Computed values

Q: What does r²SCAN+U give for a neutral vacancy on the La sublattice (VLa) in orthorhombic Ruddlesden–Popper La4Ni3O10 (Cmce) (8f position, fractional coordinates 0, 0.2, 0.49, lanthanum-rich environment)?
A: The E_f (unrelaxed) is 12.43 eV and the change in total magnetic moment is -3 μ_B.

Task: estimate the r²SCAN result for a neutral U vacancy in UPt3 (P63/mmc) (U-rich).
Answer: E_f (unrelaxed) 5.04 eV and change in total magnetic moment -4 μ_B

Q: What does r²SCAN give for a neutral Ba vacancy in cubic BaSnO3 (Pm-3m) (Ba-rich)?
A: The E_f (unrelaxed) is 10.76 eV.

Q: What does r²SCAN give for a neutral vacancy on the As sublattice (VAs) in SrAl2As2 (P63/mmc) (arsenic-rich environment)?
A: The E_f (unrelaxed) is 4.32 eV and the change in total magnetic moment is 1 μ_B.